Formula, Space group, Case, Theory, Remark, Result, experiment
ScInN2, R3m, -, PET-OMAD-S (machine-learned potential), -, formation energy -0.9 eV/atom, -
tetragonal In2AlP2As, I-4m2, -, DFT-PBEsol, -, mean electron effective mass 0.08 m_e, -
2H-SiC, P63mc, -, GW (G0W0 from PBEsol), -, calculated smallest direct gap 4.978 eV, "SiC (3C, F-43m): smallest direct gap = 5.8 eV (X5v-X1c critical point transition, assigned with band calculation, reflectivity)"
cubic KTaO3 (potassium tantalate), Pm-3m, 10 GPa, LAK, doubtful, hole mass (harmonic mean over directions) 1.452 m_e, -
trigonal B2NP, P3m1, -, GW (G0W0 from PBE), -, calculated band gap 1.2 eV, -
CsCl-type MgAu, -, uniaxial [001] strain of -2.4%, DFT-r2SCAN, -, "resistivity times mean free path, ρλ (in the basal plane) 8.773 10⁻¹⁶ Ω m²; resistivity times mean free path, ρλ (along c) 8.751 10⁻¹⁶ Ω m²; energy relative to the unstrained cell -0.505 meV/atom; uniaxial stress, positive in tension -0.643 GPa", -
wurtzite magnesium selenide, P63mc, 1.5 GPa, DFT-PBE, -, volume 27 Å³/atom, -
B3AlP4, P3m1, -, DFT (LDA), -, density of states within about 0.2 eV of the Fermi level 0.134 states/eV per atom, -